Computed values

Ti2NbMo3 (Amm2) | r²SCAN | formation energy: -0.1 eV per atom
InGaLu₂O₆ (C2/m) | r²SCAN | formation energy: -2.9 eV per atom
SrPd4Bi2 (I4/mcm) | PBEsol | formation energy: -0.5 eV per atom
FrAgS (Cmcm) | r²SCAN | formation energy: -0.8 eV per atom
ordered Zn₀.₂Cd₀.₈S (I4̄) | LDA (remark: doubtful: it includes the strain energy of another functional's geometry) | formation energy: -0.8 eV per atom
TiSnPtSe₆ (P312) | vdW-DF3-opt2 (remark: doubtful: it includes the strain energy of another functional's geometry) | formation energy: -0.5 eV per atom
Zr₄Au₄AlGa₃ (P4̄3m) | HSE06 | formation energy: -0.6 eV per atom
TlCdCrCl₆ (P312) | optB88-vdW (remark: doubtful: it includes the strain energy of another functional's geometry) | formation energy: -1.3 eV per atom
In₂GaAlSe₆ (C2/c) | HSE06 | formation energy: -0.7 eV per atom
VCo3Ni3 (P63/m) | r2SCAN+rVV10 (remark: doubtful: it includes the strain energy of another functional's geometry) | formation energy: -0.1 eV per atom
4H-gallium selenide, nanosheet, 1L | PBEsol+D3(BJ) | formation energy: -0.4 eV per atom
YSc2Ni3 (P4/mmm) | PET-OMat-S (machine-learned potential) | formation energy: -0.4 eV per atom